First-principles data

| Crystal | Symmetry | System | Method | Result |
|---|---|---|---|---|
| trigonal As$_3$In$_8$P$_4$Sb | P3m1 | - | r2SCAN meta-GGA | lattice constant a 4.275 Å; unit cell dimension c 28.19 Å |
| monoclinic Al$_2$BP$_3$ | Cm | Cd-on-Al substitution (site 1 of 4), 1 in 24 | r2SCAN meta-GGA | lattice constant a 19.00 Å; b-axis length 3.600 Å; unit cell dimension c 6.437 Å; average bond length at the dopant site (4 nearest neighbors) 2.455 Å; ΔV$_{atom}$/V$_{atom}$ 0.364 % |
| SnPtS3Te | Cm | - | r2SCAN+D3(BJ) | lattice constant a 24.94 Å; b-axis length 3.689 Å; unit cell dimension c 6.396 Å |
| MgHf4Zr5 | P4/mmm | - | r2SCAN meta-GGA | lattice constant a 3.175 Å; unit cell dimension c 22.73 Å |
| trigonal Al$_3$Cu$_3$Ir$_2$ | P3m1 | - | r2SCAN meta-GGA | lattice constant a 4.164 Å; unit cell dimension c 7.625 Å |
| trigonal MgPtSc | P31m | - | r2SCAN meta-GGA | lattice constant a 7.077 Å; unit cell dimension c 3.917 Å |
| cubic Cu$_4$NbRh | F-43m | vanadium-on-Nb substitution, 1 in 4 | r2SCAN meta-GGA | lattice constant a 6.704 Å; average bond length at the dopant site (16 nearest neighbors) 2.796 Å; ΔV$_{atom}$/V$_{atom}$ -1.027 % |
| hexagonal AuCa$_2$CuP$_2$ | P-6m2 | Hg-on-Au substitution, 1 in 4 | DFT (PBEsol) | lattice constant a 4.121 Å; unit cell dimension c 7.934 Å; average bond length at the dopant site (3 nearest neighbors) 2.436 Å; ΔV$_{atom}$/V$_{atom}$ 1.391 % |
| hexagonal AuC$_2$SnZr$_4$ | P-6m2 | - | r2SCAN meta-GGA | lattice constant a 3.358 Å; unit cell dimension c 14.37 Å |
| Pd8Zn2P | P4/mmm | - | r2SCAN meta-GGA | lattice constant a 3.881 Å; unit cell dimension c 10.71 Å |
| rhombohedral C$_3$OSc$_8$ | R-3m | - | r2SCAN meta-GGA | lattice constant a 6.583 Å; unit cell dimension c 16.28 Å |
| α-PbO2 | Pbcn | Gd substituting for Pb, 1 in 8 | DFT (PBEsol) | lattice constant a 5.153 Å; b-axis length 5.863 Å; unit cell dimension c 5.486 Å; average bond length at the dopant site (6 nearest neighbors) 2.273 Å; ΔV$_{atom}$/V$_{atom}$ 0.622 % |